Calculated properties

DFT (r2SCAN) gives a nearest-neighbor Al_Hf–Ba_Hf pair in monoclinic HfO2 (P21/c, No. 14) (charge -3) a Bader charge on a single O atom at 1.1 Å from the defect centre of -1.44 e, a Bader charge on a single O atom at 2.0 Å from the defect centre of -1.39 e, a Bader charge on a single O atom at 2.2 Å from the defect centre of -1.41 e, a Bader charge on a single O atom at 2.8 Å from the defect centre of -1.33 e, a Bader charge on a single Hf atom at 2.9 Å from the defect centre of 2.63 e and a Bader charge on a single Hf atom at 3.0 Å from the defect centre of 2.60 e.
r2SCAN on r2SCAN+rVV10 geometries predicts that a surface O atom (bonded to H and 2 Zr, and to Zr of the adsorbate; level with the adsorbate-free surface's top heavy atom) beside the adsorbed product of the step O-H* + Zr(NMe2)4 → O-Zr(NMe2)3* + HNMe2 on (001)-oriented monoclinic ZrO2 after surface hydroxylation (7.5 × 10¹⁴ OH/cm² in bridging sites) (coverage 0.93 per nm²) (remark: the product may have lower forms) has a ground-state Bader charge of O of -1.34 e and a Q_Bader of O (final state, incl. core-hole charge) of -0.84 e.
DFT (r2SCAN) predicts that a nearest-neighbor Al_Si–S_O pair in alpha-quartz SiO2 (P3221, No. 154) (charge +3) has a Bader charge on a single O atom at 3.4 Å from the defect centre of -1.60 e, a partial charge q from Bader analysis of one O atom 3.5 Å away from the defect center, the lower in signed value of 2 types there of -1.65 e, a Bader charge of one O atom 3.5 Å from the defect center (higher value of the 2 types at that distance) of -1.59 e, a mean Bader charge on 2 O atoms at 3.6 Å from the defect centre of -1.60 e, a Bader charge on a single O atom at 3.8 Å from the defect centre of -1.65 e and a Bader charge on a single O atom at 4.2 Å from the defect centre of -1.60 e.
r2SCAN on r2SCAN+rVV10 geometries predicts that a surface O atom (bonded to H and 2 Al, and to Al of the adsorbate; donating 2 H bonds to O; level with the adsorbate-free surface's top heavy atom; one of 2 alike) beside the adsorbed product of the step O-AlMe(OiPr)* + O3 → O-Al(OiPr)(OOOMe)* (earlier: AlMe2(OiPr) monomer binds at O-H and loses Me as CH4) on α-Al2O3 (0001) (hydroxylated, bridging OH: 15.3 nm⁻²) (coverage 0.73 per nm²) (remark: the product may have lower forms) has a ground-state Bader charge of O of -1.54 e, a Q_Bader of O (final state, incl. core-hole charge) of -0.95 e and a highest minus lowest initial-state O 1s core-level shift (CLS) among like atoms of 0.16 eV.